DFT results

diffusion of the pair of substitutional Cl and a vacancy on Co sites along the Σ11 (113)[1-10] symmetric tilt grain boundary in fluorite CoSi2 / DFT-PBEsol (remark: not checked against measurements) / segregation energy from the same defect in bulk CoSi2 (negative if bound) -2.16 eV
diffusion of the interstitial H along the coincidence interface of Si-terminated CoSi2(111) with bcc Ta(110), 5:8 surface unit cells, twist angle 24.7°, in-plane strain in Ta of 0.5% and -1.5% / DFT-PBEsol (remark: the same calculation in r2SCAN missed its lab check; an idealized interface; the defect probably lies lower away from the interface) / segregation energy from the same defect in bulk CoSi2 (negative if bound) -0.96 eV